Calculated properties

r²SCAN predicts that Ca$_3$Zr$_2$SnN$_6$ (calcium zirconium tin nitride) (C2/m) (temperature: 600 K) has an intragrain lattice thermal conductivity along a for a grain size of 100 nm of 3.6 W m-1 K-1, a lattice thermal conductivity along the b axis within a single 100 nm grain of 3.5 W m-1 K-1 and a lattice thermal conductivity along the c axis within a single 100 nm grain of 2.5 W m-1 K-1. HSE06 with spin–orbit coupling gives hole-type charge carriers in SrBi$_6$V$_4$O$_{20}$ (strontium bismuth vanadium oxide) (P$\bar{1}$) a S (600 K, doping 1e+18 cm⁻³) of 715 uV/K, a S (600 K, doping 1e+19 cm⁻³) of 517 uV/K, a S (600 K, doping 1e+20 cm⁻³) of 318 uV/K and a S (600 K, doping 1e+21 cm⁻³) of 108 uV/K.